Calculations on a surface O atom (bonded to H and 2 Al; donating an H bond to O; 2.6 Å below the adsorbate-free surface's top heavy atom) beside intact adsorbed HfI4 on am-Al2O3 with a surface OH concentration of 7.2 per nm² (coverage 0.90 per nm²) with r2SCAN ΔSCF on r2SCAN+rVV10 geometries (remark: its lab check passed, but had no case like this; one small patch, and a learned potential made the glass; the surface is metastable, as it has a lower form; a bond of the surface opens) yield an O 1s BE (vs. E_vac of the adsorbate-free surface, one-point calibration to experiment) of 537.69 eV, an O 1s binding energy shift relative to the substrate peak of 1.66 eV, a ΔBE_initial(O 1s) vs. substrate peak of 1.19 eV and a final-state component of the O 1s CLS (referenced to the substrate line) of 0.47 eV.

Calculations on an O atom (bonded to 1 In and 3 Zn; 3.22 Å from the defect) at interstitial H (charge +1; as a hydroxyl; nearest metals Ga at 2.5 Å, Zn at 2.5 Å, Zn at 2.5 Å, Zn at 2.6 Å and Zn at 2.9 Å) in amorphous oxide with a metal composition of In:Ga:Zn = 1:1:4 with LAK on r2SCAN geometries (remark: such values missed their lab check; a learned potential made the glass) yield a ¹⁷O C_Q of 1.89 MHz.

Calculations on MeOH adsorbed on a free monolayer of MoS2 (coverage 0.72 per nm², intact) with r2SCAN+rVV10 (remark: not checked against measurements) yield an E_ads (negative for stable adsorption) of -0.24 eV.

With RPBE//rev-vdW-DF2, we obtain for the elementary step CH3CH(CH3)NCH(O)CHNCH(CH3)CH3* + * → CH3CH(CH3)NCHCHO* + CH3CH(CH3)N* on Ni(111) an E_TS − E_IS, with the adsorbed reactant as initial state of 0.63 eV.

With RPBE//r2SCAN+rVV10, we obtain for the reaction H(g) → H(surface) on initially bare Rh(111), after adsorbing 5.4 H per nm² (0.75 nm² cell) (remark: r2SCAN+rVV10 missed its lab check; its electronic state is in doubt; r2SCAN+rVV10's magnetism here may be an artefact) an average reaction energy from zero to this coverage of -2.65 eV.

With r2SCAN-D4//ωB97X-D3(BJ), we obtain for the dipolar dissociation (DD) channel e⁻ + CuCl(C2H4) → Cl⁻ + [Cu(C2H4)]⁺ + e⁻ (gas phase) (remark: not checked against measurements) a reaction threshold energy from thermochemistry at 0 K of 7.86 eV.

Calculations on La replacing Ta at the peak of the γ-surface path for a 1/2[1-11] displacement on (110) in cubic Ta (Im-3m) with r2SCAN (remark: not checked against measurements) yield a segregation energy at the site closest to the fault plane (negative = bound) of -0.456 eV and a change in fault energy per 1% of sites, estimated for a dilute random solid solution of -11.5 mJ/m².

Calculations on an O-site vacancy (V_O) in C-type Y2O3 (net spin 0 μB at charge 0 and 1 μB at charge -1) with HSE06 (remark: the host also self-traps holes; such values missed their lab check) yield a photoluminescence linewidth at 0 K for recombination of a valence-band hole with the defect in charge state -1 of 0.47 eV.